Calculated properties

vdW-DF-cx gives As3Ba2Mn2Ni2Sb [C2] (remark: doubtful: it includes the strain energy of another functional's geometry) a ΔE_mix vs. I-4m2 BaMnNiAs2 and I-4m2 BaMnNiSb2 of 12.61 meV per atom.
SevenNet-l3i5 (machine-learned potential) gives AsBaMnNiSb [C2221] (remark: doubtful: the cell and its end members may not have kept one structure) a ΔE_mix vs. I-4m2 BaMnNiAs2 and I-4m2 BaMnNiSb2 of -7.388 meV per atom.